Task: estimate the LDA result for Ba2Cu2BiSb [No. 115] (remark: without LO-TO splitting).
Answer: highest Γ-point phonon frequency 141 cm-1

Q: What does PBEsol give for MgV2ZrO6 [No. 146] (non-spin-polarized)?
A: The atomic volume is 10.3 Å3/atom.

Task: estimate the HSE06 result for Pb2Cd2SSe3 [No. 8] (P = 3 GPa).
Answer: computed minimum direct energy gap 1.377 eV

Q: What does r2SCAN+rVV10 give for ZrWS3Se [No. 6] (uniaxial strain ∥ [001]: +3%)?
A: The atomic volume is 21.0 Å3/atom.

Task: estimate the SevenNet-l3i5 (machine-learned potential) result for Ta2Ni2Au [No. 127].
Answer: atomic volume 15.0 Å3/atom

Q: What does PBEsol give for Cu2Cr3NbS8 [R-3m]?
A: The elastic stiffness coefficient c13 is 64.67 GPa, the elastic stiffness coefficient c33 is 128.6 GPa, the elastic stiffness coefficient c44 is 36.90 GPa, the largest atomic spin magnetic moment is 2.475 Bohr magnetons, the Poisson's ratio (Hill) is 0.321 and the longitudinal acoustic velocity (polycrystalline average) is 5.771 km s⁻¹.

Task: estimate the MVS result for Ru3PtAl4 [No. 166] (biaxially strained by +1.5% in the (0001) plane, cell otherwise fixed) (remark: doubtful: the average over energy may be far from the value at the Fermi level itself, and can even change the other way).
Answer: DOS within ~0.2 eV of E_F 0.329 states/eV per atom

Q: What does HSE06 give for Zr6C [No. 162]?
A: The computed bandgap energy is 0.00 eV.